Simulation summary

## insertion reaction SiH(CH$_{3}$)$_{3}$ + SiCl$_{2}$ → CH$_{3}$Si(CH$_{3}$)$_{2}$SiHCl$_{2}$ in the gas phase
ωB97M-V//ωB97X-D3(BJ) results
Eckart tunnelling factor κ at 100 °C for the highest TS: 1.1
Eckart tunnelling factor κ at 200 °C for the highest TS: 1.1
Eckart tunnelling factor κ at 300 °C for the highest TS: 1
Eckart tunnelling factor κ at 400 °C for the highest TS: 1

## Pca2_1 Hf$_{0.5}$Zr$_{0.5}$O$_{2}$ (111) slab in vacuum (10 cation layers), polarization along the c axis, alternating Hf/Zr layers, OH⁻ added to the positive side and H⁺ to the negative side, 1 of each per 45 Å² surface cell
one-shot HSE06 on r²SCAN+rVV10 orbitals and geometries results
remark: not checked against measurements; sensitive to the arrangement of H; the k-mesh can miss a band edge
ionization potential (IP) on the positive-polarization side: 7.34 eV
ionization energy of the negative polar surface: 6.40 eV
E$_{ea}$ (positively polarised face): 2.35 eV
EA (negative polar face): 1.41 eV
calculated bandgap (counting any surface states): 4.99 eV

## alpha-germanium, complex of carbon on a lattice site and sulfur on a lattice site, N↑ − N↓ equivalent to 1 μB at q = +1 and 0 μB at q = 0
DFT-HSE06 results
remark: such energies were too low in their lab check
photon energy of vertical emission on electron capture at charge +1, if radiative: 0.43 eV
vertical optical ionization energy, electron to the conduction band, initial charge state 0: 0.65 eV
E$_{em}$ for hole capture at q = 0 (vertical, if radiative): 0.15 eV
E$_{abs}$ for hole photoemission to the valence band from q = +1 (vertical): 0.36 eV

## F-terminated m-HfO$_{2}$($\bar{1}$11) (18.3 F nm⁻²), O atom (bonded to O) of intact adsorbed O3, adsorbed at a surface density of 0.76 × 10¹⁴ per cm²
r²SCAN on r²SCAN+rVV10 geometries results
remark: the surface is metastable, as it has a lower form; less sure, as electrons probably drifted into a level that the hole pulls down
final-state partial charge on O from Bader analysis, including the charge of the core hole: -0.03 e
core-hole-induced increase in the adsorbate's Bader electron count (overestimates CT): 0.61

## amorphous ternary oxide containing indium and zinc in a mole ratio of 1 to 5, H atom (neighbours Zn at 1.71 Å (which has 3 O), Zn at 1.73 Å (4 O); nearest O at 2.61 and 2.62 Å) at an O vacancy with one H 2.1 Å away (charge 0; as H on metal; the missing O was bonded to 4 Zn; the metals nearest to the vacant site are Zn at 1.9 Å, Zn at 2.0 Å, Zn at 2.1 Å, Zn at 2.4 Å and Zn at 2.7 Å)
HSE06 on r²SCAN geometries results
remark: not checked against measurements; a learned potential made the glass; it may ionize in a larger cell; this form is never the stable one in HSE06
¹H isotropic hyperfine coupling constant: 42.8 MHz
smallest-magnitude eigenvalue of the ¹H hyperfine matrix: 41.0 MHz
¹H hyperfine interaction along the principal axis of second-strongest coupling: 41.1 MHz
principal hyperfine parameter A$_{ii}$ of ¹H (largest in magnitude): 46.4 MHz

## hydroxyl-covered monoclinic ZrO$_{2}$(001) with a bridging OH density of 7.5 × 10¹⁴ cm⁻², Ti atom (in C9H21O3Ti; bonded to 3 O, and to 3 O of the surface) of the adsorbed product of the step O-H* + Ti(OiPr)4 → O-Ti(OiPr)3* + iPrOH, adsorbed at a surface density of 0.93 × 10¹⁴ per cm²
PBEsol ΔSCF on r²SCAN+rVV10 geometries results
remark: its lab check passed, but had no case like this; its calibration, in a metal, may not carry over; the product may have lower forms; less sure for a transition metal in a compound
binding energy E$_{b}$ of the titanium 2p3/2 level with respect to the vacuum level of the surface without adsorbates (calibrated to one measured line): 462.10 eV

## Ga on Si's site near the interface of Si3N4 on the polar faces of Al0.25Ga0.75N, 4.0 Å into the amorphous Si3N4 from interface 1, the metal face, (0001), of Al0.25Ga0.75N against Si3N4, at a site bonded to 4 N
HISS results
remark: one site in one model; its rebonding leaves an atom further out short of a bond; involves a charge at which the stack's own anions bond to each other; the same calculation in HSE06 missed its lab check
thermodynamic charge transition level ε(+1/-1) referenced to the Al$_{0.25}$Ga$_{0.75}$N valence band maximum: 1.38 eV

## aq. reaction producing H$_{2}$O + Si(OH)$_{3}$(OSiH$_{2}$PH$_{2}$) from H$_{2}$O$_{2}$ + Si(OH)$_{3}$(SiH$_{2}$PH$_{2}$), undissociated species, c = 1 mol/L, pure H2O as implicit solvent only
r²SCAN-D4/SMD//B3LYP-D4 results
remark: checked against only a few measurements
Gibbs free energy change for the reaction at 25 °C: -538.7 kJ mol⁻¹